monoclinic ZrCu2Te3 (space group C2/m, no. 12), at a pressure of 4 GPa; HSE06; V/N 23.6 A^3/atom
η-Sn4Au (space group Ccce, no. 68); HISS+SOC; calculated energy band gap 0.00 eV
tetragonal Al2ZnY3 (space group P4/mmm, no. 123); PET-OMat-S (machine-learned potential); V/N 23.2 A^3/atom
orthorhombic Cu2GeSe3 (space group Imm2); LDA; density of states N(E) averaged over approximately E_F ± 0.2 eV 0.152 states/eV per atom